First-principles data

r²SCAN run on LaYCu2Ge2 [P-3m1] (remark: metallic, and in good metals electrons carry most of the heat) finished: bulk/shear modulus ratio = 1.59, longitudinal sound velocity = 4.95 km s⁻¹, sound velocity vT (shear mode) = 2.90 km s⁻¹, average speed of sound = 3.21 km s⁻¹, Debye temp. = 350 K, κ_min = 0.80 W/(m·K)
r²SCAN run on PtAu5 [Cmmm] (remark: metallic, and in good metals electrons carry most of the heat) finished: bulk/shear modulus ratio = 6.63, longitudinal sound velocity = 3.27 km s⁻¹, sound velocity vT (shear mode) = 1.16 km s⁻¹, average speed of sound = 1.32 km s⁻¹, Debye temp. = 152 K, κ_min = 0.47 W/(m·K)